AlGeSe$_{3}$ [P-31m, no. 162], neutral Se-site vacancy (VSe) by r²SCAN+rVV10 → change in total cell magnetization due to one vacancy 0.00 Bohr magnetons
monoclinic Ga$_{2}$O$_{3}$, neutral O-site vacancy (VO) by DFT-r2SCAN → change in total cell magnetization due to one vacancy 0.00 Bohr magnetons
double perovskite Sr$_{2}$AlTaO$_{6}$, neutral O-site vacancy (VO) by DFT-r2SCAN → change in total cell magnetization due to one vacancy 0.00 Bohr magnetons
Hf$_{2}$ZnN [Cmcm, no. 63], neutral N-site vacancy (VN) by DFT-r2SCAN → change in total cell magnetization due to one vacancy 0.00 Bohr magnetons